Simulation summary

Compound	System	Functional	Remark	ΔBE(Co 2p3/2) vs. the substrate peak [eV]
clean Co(0001)	surface Co atom (bonded to 9 Co, and to Cl of the adsorbate; 0.1 Å above the adsorbate-free surface's top heavy atom) beside intact adsorbed SiMe3Cl, adsorbate coverage of 1.19 per nm²	RPBE ΔSCF on r2SCAN+rVV10 geometries	its lab check passed, but had no case like this; at best metastable, as a reacted form is lower; about the mean of a spin-split line	-0.19
CoSi₂(111) (bare, Si-Co-Si termination)	surface Co atom (bonded to 7 Si, and to C of the adsorbate; 0.4 Å below the adsorbate-free surface's top heavy atom) beside reacted CF3 (split into CF2 (on Co and Si) and F (on Si)), adsorbate coverage of 0.91 per nm²	RPBE ΔSCF on r2SCAN+rVV10 geometries	its lab check passed, but had no case like this; other products may be lower	-0.04